Task: estimate the LAK result for Mo2ReSSe5 (space group Cm).
Answer: theoretical electronic band gap 0.0 eV

Q: What does hybrid DFT (HSE06) give for Pt2NiSi3 (space group R3m)?
A: The theoretical electronic band gap is 0.0 eV.